Computed values

AlN, Ga–S complex (GaAl–SN), charge state +1 by r2SCAN => N Bader charge averaged over 2 atoms located 3.8 Å from the center of the defect -2.40 e, Al Bader charge (one atom, 3.8 Å from the defect center) 2.41 e, Al Bader charge (one atom, 3.9 Å from the defect center) 2.41 e, N Bader charge (one atom, 5.3 Å from the defect center) -2.42 e
hydroxylated (0001) surface of α-Al2O3 with a bridging OH density of 15.3 nm⁻², N atom (in C4H13AlN; bonded to 3 C and Al) of the adsorbed product of the step O-H* + AlH3(NEtMe2) → O-AlH2(NEtMe2)* + H2, coverage = 0.73/nm2 by r²SCAN on r²SCAN+rVV10 geometries (remark: the product may have lower forms) => ground-state q_Bader(N) -1.21 e, Bader charge on N in the core-hole state, including the charge of the hole -1.18 e, screening electrons gained by the adsorbate with the core hole (Bader count, which overstates charge transfer) 0.10
β-Si3N4 (0001) facet functionalized with NH2 at 6.0/nm² and NH at 6.0/nm², surface N atom (bonded to 2 H and Si, and to Ti of the adsorbate; donating an H bond to N; level with the adsorbate-free surface's top heavy atom) beside intact adsorbed Ti(OMe)4, coverage = 0.67/nm2 by r²SCAN on r²SCAN+rVV10 geometries => ground-state q_Bader(N) -1.63 e, Bader charge on N in the core-hole state, including the charge of the hole -1.46 e
hydroxylated β-Ga2O3(010), with 5.8 terminal OH and 5.8 bridging OH per nm², N atom (in C8H26HfN4; bonded to 2 C and Hf; one of 2 alike) of reacted Hf(NMe2)4 (turned into C8H26HfN4 (with H2 from the slab, on O)), coverage 0.73 per nm² by r²SCAN on r²SCAN+rVV10 geometries (remark: other products may be lower) => ground-state q_Bader(N) -1.26 e, Bader charge on N in the core-hole state, including the charge of the hole -1.19 e, screening electrons gained by the adsorbate with the core hole (Bader count, which overstates charge transfer) 0.14
pristine (001) facet of C54-type TiSi2, N atom (bonded to C and Ta) of intact adsorbed Ta(NtBu)(NEt2)3, coverage = 0.64/nm2 by r²SCAN on r²SCAN+rVV10 geometries (remark: the thin slab distorts; the surface is metastable, as it has a lower form; partly dissociated, with a bond stretched by over 18%; at best metastable, as a reacted form is lower; a bond of the surface opens) => ground-state q_Bader(N) -1.22 e, Bader charge on N in the core-hole state, including the charge of the hole -1.14 e, screening electrons gained by the adsorbate with the core hole (Bader count, which overstates charge transfer) 0.76
hexagonal Ti2AlC in #194, N_i migration, highest-lying saddle configuration for diffusion in 3D, nitrogen neighboured by 1 C, host carbon dislodged from lattice sites by r2SCAN => N Bader charge -1.56 e, nitrogen atomic volume V from Bader partitioning 9.9 Å3
hydroxyl-covered anatase TiO2(001) with a terminal OH density of 4.7 × 10¹⁴ cm⁻², N atom (in C5H9N2, which has no bond to the surface; bonded to 3 C; one of 2 alike) of reacted 1,3-dimethylimidazol-2-ylidene (turned into C5H9N2 (with H from the slab, with no bond to the surface)), coverage = 0.78/nm2 by r²SCAN on r²SCAN+rVV10 geometries (remark: the real surface's full reconstruction is left out; other products may be lower) => ground-state q_Bader(N) -1.31 e, Bader charge on N in the core-hole state, including the charge of the hole -1.19 e, screening electrons gained by the adsorbate with the core hole (Bader count, which overstates charge transfer) 0.09, range (max − min) of N 1s shifts over like atoms in the initial-state approximation 0.06 eV
h-BN, B–Mg complex (BN–MgB), at the measured lattice, charge -1, atom: N with 2 B at 1.39 to 1.40 Å and 1 Mg at 1.93 Å, 1.6 Å from the defect by r2SCAN (remark: leaves out electrons in basins with no nucleus) => N Bader charge q (ground state) -2.18 e, shift in the QTAIM atomic charge of N from its value in the defect-free crystal 0.04 e